With DFT (r2SCAN), we obtain for Sr3Hg2Tl [Cmmm] a formation energy per atom of -0.57 eV per atom. With HSE06 with spin-orbit coupling where it matters, at 300 K, we obtain for rhombohedral Cd2Al2O5 [R3m] a density of states effective mass for electrons mde with the HSE06 hybrid functional of 0.32 mₑ. Calculations on rhombohedral ScTaC2 [R-3m] with DFT (r2SCAN) yield a G of 189 GPa and a Young's modulus E of 450 GPa. With DFT (r2SCAN), we obtain for orthorhombic Hf3BeN [Cmcm] a G of 107 GPa and a Young's modulus E of 263 GPa. Calculations on rhombohedral Zn3TeO6 [R-3] with hybrid DFT (HSE06) yield a net magnetic moment μ of 0.00 μB per atom. Calculations on monoclinic Ga2AlAsTe3 [Cm] with TASK yield a calculated energy gap of 1.43 eV. Calculations on CaMg7Ni16O32 [I-42m] with r²SCAN+U yield an incompressibility of 163 GPa. Calculations on tetragonal V2Si [I4/mcm] with DFT (r2SCAN) (remark: the magnetic order is undecided) yield a net magnetic moment μ of 0.20 μB per atom. With r²SCAN, against HSE06's band edges, we obtain for a sodium-for-zinc substitution in orthorhombic CdZn4Se4S [Imm2] an acceptor level position above Ev of 0.38 eV and an energy separation between the deepest defect level and the nearest band edge of 0.38 eV. With hybrid DFT (HSE06), we obtain for orthorhombic HfZr2N4 [Pnma] a calculated energy gap of 0.64 eV. With r²SCAN+rVV10, we obtain for the (103) surface of SrTh2As3 [Immm] a surface energy γ of 0.89 J m-2. With DFT (r2SCAN), we obtain for monoclinic Ag8Zn4In [C2/m] a formation energy per atom of -0.01 eV per atom. Calculations on tetragonal Fe2NiP [I-4] with DFT (r2SCAN) yield a net magnetic moment μ of 1.20 μB per atom. With optB86b-vdW, we obtain for orthorhombic NbSe5 [Cmcm] a formation energy per atom of -0.43 eV per atom. Calculations on orthorhombic Ag2BiO3 [Pnn2] with r²SCAN+rVV10 yield an incompressibility of 111 GPa. With r²SCAN+rVV10, we obtain for trigonal Mg2SCl2 [P-3m1] a crystallographic density Dx of 2.48 g/cm3, an energy above the lowest-energy combination of other phases of 3 meV atom⁻¹ and an E_coh per atom of 3.88 eV per atom. With DFT (r2SCAN), we obtain for hexagonal LaAg2Zn3 [P6/mmm] a net magnetic moment μ of 0.00 μB per atom. With DFT (r2SCAN), we obtain for M-NdNbO4 a r2SCAN high-frequency relative permittivity of 4.40. With RPBE, we obtain for the (0001) surface of Co2Si3 [P-3m1] a H adsorption energy (RPBE) of -0.39 eV, an energy of adsorption of CO (GGA-RPBE) of -0.89 eV and a H adsorption energy minus CO adsorption energy (RPBE) of 0.50 eV. Calculations on a (0 0 1) slab of monoclinic KCo(C2H8N2)(CO3)2·H2O [P2/c] (spin-paired calculation) with r²SCAN+U+rVV10 yield a surface energy γ of 0.31 J m-2. Calculations on orthorhombic CdAlSbTe [Pca2_1] with r²SCAN+rVV10 yield a formation energy per atom of -0.37 eV per atom. With hybrid DFT (HSE06), we obtain for Li2CdGeO4 [Pmn21] a calculated energy gap of 4.19 eV. With DFT (r2SCAN), we obtain for a neutral vacant nitrogen site in tetragonal Lu2PtN2 [I4/mmm] a change in net magnetic moment per vacancy of 0.00 Bohr magnetons. Calculations on a chlorine-for-sulfur substitution in monoclinic Mg5CdS6 [C2/m] with a hydrogen-like model (on r²SCAN's band mass) (remark: a hydrogen-like estimate) yield a deepest defect transition level measured from the nearer of the VBM and CBM (HSE06) of 0.02 eV and a dopant donor level below the CBM (HSE06) of 0.02 eV. With DFT (r2SCAN), we obtain for D019 MoRh3 [P63/mmc] a net magnetic moment μ of 0.00 μB per atom. Calculations on a (1 0 0) slab of orthorhombic TmCoC2 [Amm2] with RPBE yield a H adsorption energy (RPBE) of -0.60 eV, an energy of adsorption of NH2 (GGA-RPBE) of -1.49 eV and a H adsorption energy minus NH2 adsorption energy (RPBE) of 0.89 eV. With the study of doping limits (r²SCAN+rVV10, against HSE06's band edges), we obtain for cubic Cu3TaTe4 [P-43m] an EF − EV at the p-type doping limit of -0.29 eV and a depth of the n-type pinning level below the bottom of the conduction band of 0.24 eV. With r²SCAN+rVV10, we obtain for a (1 1 0) slab of tetragonal MgCd2ZnTe4 [I-4] a semi-local DFT electron affinity (EA) of 3.91 eV and a semilocal ionization energy of 5.66 eV. With hybrid DFT (HSE06), we obtain for La3CuSiS7 [P63] a calculated min. direct gap of 2.81 eV and a calculated electronic band gap Eg with SOC included of 2.63 eV. With DFT (r2SCAN), we obtain for a (3 2 1) slab of tetragonal Ta2B [I4/mcm] a surface energy γ of 3.46 J m-2. Calculations on cubic Ta3Zn3C [Fd-3m] with DFT (r2SCAN) yield a crystallographic density Dx of 12.58 g/cm3, an energy above the lowest-energy combination of other phases of -26 meV atom⁻¹, an E_coh per atom of 5.52 eV per atom and a total density of states (TDOS) at EF of 0.32 per eV per atom. With r²SCAN+rVV10, we obtain for tetragonal Be2SnSiAs4 [I-4] a calculated energy gap of 0.91 eV.